Calculated properties

Compound  Symmetry  Case  Theory  Remark  Isotropic ¹⁷⁷Hf hyperfine coupling a [MHz]  Axial ¹⁷⁷Hf hyperfine coupling b (A∥ = a + 2b) [MHz]
monoclinic HfO2  P21/c  Al on Hf's site next to Lu on Hf's site, charge -1, spin 1/2, about C1 symmetry, nucleus: Hf with 7 O at 2.07 to 2.21 Å, 3.17 Å from the atom with the most spin  DD-PBE0 on HSE06 geometries  this charge is never the stable one; the isotropic part lacks core polarization  -8.07  -0.35